amorphous In-Ga oxide (In:Ga = 1:5), O atom (bonded to 3 Ga; 3.67 Å from the defect) at interstitial H (charge -1; as a hydroxyl; nearest metals Ga at 2.6 Å, In at 2.7 Å, Ga at 2.8 Å, Ga at 2.9 Å and Ga at 3.2 Å) by r2SCAN meta-GGA (remark: such values missed their lab check; a learned potential made the glass; metals trap two of the electrons, and in HSE06 such forms are almost never as stable as charge +1; includes a lasting rearrangement of the glass) -> electric quadrupole coupling constant C_Q of the O-17 nucleus 4.32 MHz, asymmetry η_Q of the quadrupole coupling tensor 0.24
amorphous InGaZnO_x (In/Ga/Zn molar ratio 2/1/3), O atom (bonded to 1 Ga and 3 Zn; 2.92 Å from the defect) at interstitial H (charge +1; as a hydroxyl; nearest metals Ga at 2.5 Å, In at 2.5 Å, Ga at 2.8 Å, Zn at 2.9 Å and In at 2.9 Å) by HSE06 on r²SCAN geometries (remark: such values missed their lab check; a learned potential made the glass) -> electric quadrupole coupling constant C_Q of the O-17 nucleus -2.95 MHz
a-InGaZnO4 (low density, 5.53 g/cc), O atom (bonded to 1 In and 2 Ga; 3.70 Å from the defect) at interstitial H (charge +1; as a hydroxyl; nearest metals In at 2.7 Å, In at 2.8 Å, In at 3.0 Å, Ga at 3.2 Å and Ga at 3.3 Å) by HSE06 on r²SCAN geometries (remark: such values missed their lab check; a learned potential made the glass; includes a lasting rearrangement of the glass) -> electric quadrupole coupling constant C_Q of the O-17 nucleus 5.63 MHz
amorphous indium-zinc oxide (1:2 In:Zn), O atom (bonded to 2 In and 2 Zn; 2.85 Å from the defect) at an O vacancy holding one H (charge -1; as H on metal; the missing O was bonded to 4 Zn; nearest metals Zn at 1.8 Å, Zn at 1.8 Å, Zn at 2.0 Å, Zn at 2.1 Å and Zn at 2.9 Å) by LAK on r²SCAN geometries (remark: such values missed their lab check; a learned potential made the glass; it may ionize in a larger cell; metals trap two of the electrons, and in HSE06 such forms are almost never as stable as charge +1) -> electric quadrupole coupling constant C_Q of the O-17 nucleus -1.85 MHz
amorphous Ga-Zn oxide (Ga:Zn = 5:1), O atom (bonded to 3 Ga; 3.12 Å from the defect) at an O vacancy (charge +2; the missing O was bonded to 3 Ga; nearest metals Ga at 2.2 Å, Ga at 2.3 Å, Ga at 2.4 Å, Ga at 2.9 Å and Ga at 3.3 Å) by HSE06 on r²SCAN geometries (remark: such values missed their lab check; a learned potential made the glass) -> electric quadrupole coupling constant C_Q of the O-17 nucleus 5.57 MHz
glassy Ga2O3, O atom (bonded to 3 Ga; 2.73 Å from the defect) at an O vacancy (charge 0; the missing O was bonded to 3 Ga; nearest metals Ga at 1.4 Å, Ga at 1.5 Å, Ga at 2.3 Å, Ga at 3.3 Å and Ga at 3.3 Å) by HSE06 on r²SCAN geometries (remark: such values missed their lab check; a learned potential made the glass) -> electric quadrupole coupling constant C_Q of the O-17 nucleus 6.54 MHz
amorphous indium-gallium oxide (1:2 In:Ga), O atom (bonded to 1 In and 2 Ga at 1.82 to 2.19 Å), quenched sample no. 7, free of defects by HSE06 on r²SCAN geometries (remark: such values missed their lab check; a learned potential made the glass) -> electric quadrupole coupling constant C_Q of the O-17 nucleus 5.26 MHz
amorphous In-Ga oxide (In:Ga = 2:1), O atom (bonded to 2 In and 2 Ga; 3.49 Å from the defect) at an O vacancy holding one H (charge +1; as H on metal; the missing O was bonded to 1 In and 2 Ga; nearest metals Ga at 1.8 Å, Ga at 2.0 Å, In at 2.6 Å, In at 3.3 Å and In at 3.3 Å) by LAK on r²SCAN geometries (remark: such values missed their lab check; a learned potential made the glass) -> electric quadrupole coupling constant C_Q of the O-17 nucleus 2.04 MHz
amorphous In-Ga-Zn oxide (In:Ga:Zn = 3:2:1), O atom (bonded to 2 In and 1 Ga at 1.84 to 2.20 Å), defect-free, quenched sample 3 by r2SCAN meta-GGA (remark: such values missed their lab check; a learned potential made the glass) -> electric quadrupole coupling constant C_Q of the O-17 nucleus 5.76 MHz, asymmetry η_Q of the quadrupole coupling tensor 0.67
amorphous InGaZnO_x (In/Ga/Zn molar ratio 2/3/1), O atom (bonded to 1 In, 2 Ga and 1 Zn; 3.35 Å from the defect) at interstitial H (charge -1; as H on metal; nearest metals In at 1.9 Å, In at 2.0 Å, Ga at 3.0 Å, Ga at 3.2 Å and In at 3.4 Å) by r2SCAN meta-GGA (remark: such values missed their lab check; a learned potential made the glass; the structure isn't a minimum in HSE06; usually not the lowest form at this charge) -> electric quadrupole coupling constant C_Q of the O-17 nucleus 5.06 MHz, asymmetry η_Q of the quadrupole coupling tensor 0.46
amorphous gallium-zinc oxide (1:1 Ga:Zn), O atom (bonded to 2 Ga and 1 Zn at 1.83 to 2.03 Å) (the higher in coupling of 2 such), quenched sample no. 6, free of defects by r2SCAN meta-GGA (remark: such values missed their lab check; a learned potential made the glass) -> electric quadrupole coupling constant C_Q of the O-17 nucleus 5.18 MHz, asymmetry η_Q of the quadrupole coupling tensor 0.08
amorphous In-Zn oxide (In:Zn = 1:1), O atom (bonded to 3 In and 1 Zn; 3.93 Å from the defect) at interstitial H (charge -1; as H on metal; nearest metals In at 1.8 Å, In at 1.9 Å, Zn at 2.9 Å, Zn at 3.0 Å and Zn at 3.2 Å) by LAK on r²SCAN geometries (remark: such values missed their lab check; a learned potential made the glass; usually not the lowest form at this charge) -> electric quadrupole coupling constant C_Q of the O-17 nucleus 1.21 MHz